Calculated properties

When C<sub>32</sub>H<sub>28</sub>Cl<sub>2</sub>CuN<sub>4</sub> (space group No. 2) is calculated with r²SCAN+rVV10, the nearest neighbours (H–C) is 1.08 Å, the nearest neighbours (N–C) is 1.32 Å, the nearest neighbours (C–C) is 1.38 Å, the nearest neighbours (N–Cu) is 1.95 Å and the nearest neighbours (Cu–Cl) is 2.30 Å.
When MnPt<sub>6</sub>Sn (space group No. 123) is calculated with r2SCAN, the nearest neighbours (Mn–Pt) is 2.76 Å, the nearest neighbours (Pt–Pt) is 2.76 Å and the nearest neighbours (Pt–Sn) is 2.81 Å.
When Y2Mg3Fe2 (space group Cmmm) is calculated with r2SCAN, the nearest neighbours (Fe–Fe) is 2.40 Å, the nearest neighbours (Y–Fe) is 2.90 Å, the nearest neighbours (Mg–Fe) is 3.01 Å and the nearest neighbours (Mg–Mg) is 3.20 Å.
We ran r2SCAN on Mn<sub>3</sub>Ir<sub>4</sub>Ga (space group No. 47) and found that its nearest neighbours (Ir–Ga) is 2.59 Å and its nearest neighbours (Mn–Ir) is 2.61 Å.
We ran r2SCAN on ordered ZnGa<sub>1.5</sub>Al<sub>3.5</sub> (space group No. 10) and found that its nearest neighbours (Al–Al) is 2.57 Å, its nearest neighbours (Ga–Al) is 2.65 Å and its nearest neighbours (Zn–Al) is 2.76 Å.
We ran r²SCAN+U on CaFe<sub>2</sub>(HPO<sub>4</sub>)(PO<sub>4</sub>)<sub>2</sub> (space group No. 14) and found that its nearest neighbours (H–O) is 0.98 Å, its nearest neighbours (P–O) is 1.50 Å, its nearest neighbours (Fe–O) is 1.92 Å and its nearest neighbours (Ca–O) is 2.38 Å.
When HfZr<sub>2</sub>N (space group No. 166) is calculated with r2SCAN, the nearest neighbours (Zr–N) is 2.28 Å and the nearest neighbours (Hf–Zr) is 3.22 Å.
We ran r2SCAN on Rb2O2H2SeCl4 (space group Cmc21) and found that its nearest neighbours (O–H) is 0.96 Å, its nearest neighbours (O–Se) is 1.62 Å, its nearest neighbours (H–Cl) is 2.43 Å, its nearest neighbours (Se–Cl) is 2.47 Å and its nearest neighbours (Rb–O) is 3.00 Å.
When Y3Ag3ZrSe8 (space group R-3m) is calculated with r²SCAN+rVV10, the nearest neighbours (Zr–Se) is 2.73 Å, the nearest neighbours (Y–Se) is 2.85 Å and the nearest neighbours (Ag–Se) is 2.86 Å.
We ran r²SCAN+U on BiCu<sub>6</sub>O<sub>8</sub>Br (space group No. 225) and found that its nearest neighbours (Cu–O) is 1.93 Å, its nearest neighbours (Bi–O) is 2.26 Å and its nearest neighbours (Cu–Br) is 3.27 Å.
We ran r²SCAN+rVV10 on Rb<sub>2</sub>CePa<sub>2</sub>Te<sub>6</sub> (space group No. 12) and found that its nearest neighbours (Pa–Te) is 3.12 Å, its nearest neighbours (Ce–Te) is 3.20 Å and its nearest neighbours (Rb–Te) is 3.63 Å.
When C6H6BrClKNO3S (space group P21/c) is calculated with r²SCAN+rVV10, the nearest neighbours (O–H) is 0.98 Å, the nearest neighbours (C–H) is 1.08 Å, the nearest neighbours (C–C) is 1.39 Å, the nearest neighbours (O–S) is 1.46 Å, the nearest neighbours (N–S) is 1.59 Å and the nearest neighbours (C–Cl) is 1.74 Å.
When CaRh6SbAs3 (space group P-6m2) is calculated with r2SCAN, the nearest neighbours (Rh–As) is 2.44 Å, the nearest neighbours (Rh–Sb) is 2.61 Å and the nearest neighbours (Ca–As) is 3.07 Å.
We ran r²SCAN+rVV10 on BaCu<sub>2</sub>GeSe<sub>4</sub> (space group No. 23) and found that its nearest neighbours (Cu–Se) is 2.30 Å, its nearest neighbours (Ge–Se) is 2.37 Å and its nearest neighbours (Ba–Se) is 3.35 Å.
We ran r2SCAN on Na<sub>6</sub>P<sub>4</sub>O<sub>10</sub>·4H<sub>2</sub>O (space group No. 2) and found that its nearest neighbours (H–O) is 0.97 Å, its nearest neighbours (P–O) is 1.52 Å and its nearest neighbours (Na–O) is 2.26 Å.
We ran r2SCAN on Ba<sub>2</sub>Ag<sub>3</sub>InGe<sub>4</sub> (space group No. 115) and found that its nearest neighbours (Ag–Ge) is 2.66 Å, its nearest neighbours (In–Ge) is 2.79 Å and its nearest neighbours (Ba–Ge) is 3.50 Å.